{"compound": "SrPd4In", "space_group": "F-43m", "method": "HSE06 hybrid DFT", "DOS within ~0.4 eV of EF [states/eV per atom]": 0.310}
{"compound": "Ti3Si", "space_group": "Pm-3n", "system": "Nb substituting for Ti, 1 in 24", "method": "MS-PBEl", "DOS within ~0.4 eV of EF [states/eV per atom]": 1.332}
{"compound": "Hf2Ni2Si3Zr", "space_group": "C2/m, monoclinic", "system": "Ag_Ni (site 1 of 2), 1 in every 12 substituted", "method": "HSE06 hybrid DFT", "DOS within ~0.4 eV of EF [states/eV per atom]": 0.344}
{"compound": "CaMnNiP2", "space_group": "I-4m2, tetragonal", "method": "HISS", "DOS within ~0.4 eV of EF [states/eV per atom]": 0.209}